## amorphous InGaZnO$_{4}$ with a low mass density of 5.24 g cm⁻³, Ga atom (bonded to 4 O; 2.43 Å from the defect) at interstitial H (charge -1; as a hydroxyl; nearest metals Ga at 2.4 Å, Zn at 2.5 Å, Zn at 2.5 Å, In at 2.6 Å and In at 3.1 Å)
HSE06 on r²SCAN geometries results
remark: such values missed their lab check; a learned potential made the glass; metals trap two of the electrons, and in HSE06 such forms are almost never as stable as charge +1; includes a lasting rearrangement of the glass
quadrupole coupling C_Q of ⁷¹Ga: 18.5 MHz